{"formula": "MgHg4SSe4", "sg": "R3m", "xc": "HSE06", "CBM effective mass [m_0]": 0.04}
{"formula": "SrZn2GaSi", "sg": "I4mm", "xc": "r2SCAN", "remark": "without LO-TO splitting", "maximum zone-center phonon frequency (no LO-TO splitting) [cm^-1]": 313}
{"formula": "LiScAgGa", "sg": "I-4m2", "xc": "HSE06", "V/N [Å^3/atom]": 17}
{"formula": "BiPTe2I2", "sg": "Pm", "xc": "rVV10", "remark": "without LO-TO splitting", "maximum zone-center phonon frequency (no LO-TO splitting) [cm^-1]": 257}
{"formula": "B2 MoAl", "xc": "HSEsol", "remark": "without LO-TO splitting", "maximum zone-center phonon frequency (no LO-TO splitting) [cm^-1]": 337}
{"formula": "La2Mn2O3S2", "sg": "I4/mmm", "xc": "LAK", "calculated smallest valence-to-conduction band gap at the same k-point [eV]": 1.819}
{"formula": "KBiF6 (potassium hexafluorobismuthate(V))", "sg": "P312", "xc": "PET-MAD-S 1.6 (machine-learned potential)", "wavenumber of the lowest-lying optical phonon at the Brillouin zone centre (negative if imaginary) [cm^-1]": 28.67}
{"formula": "YPbO2Cl", "sg": "I4mm", "xc": "PBEsol", "arithmetic mean of the Voigt and Reuss shear moduli [GPa]": 16.62, "Hill Young's modulus EH [GPa]": 43.65, "C11 [GPa]": 120.6, "C12 [GPa]": 51.98, "C13 [GPa]": 19.95}
{"formula": "SrHgF4", "sg": "P4/mmm", "xc": "BLYP", "formation energy per atom [eV/atom]": -3.1}
{"formula": "Hf2TiZrN4", "sg": "P2/m", "case": "in the Hf2TiNbN4 lattice", "xc": "PBEsol", "calculated electronic band gap [eV]": 0.0}
{"formula": "Li7TaO6", "sg": "R3", "case": "biaxially strained by -1.5% in the (11-20) plane", "xc": "r2SCAN", "static k value": 12}
{"formula": "Na2ZnSiTe4", "sg": "I-4", "xc": "LDA", "V/N [Å^3/atom]": 31}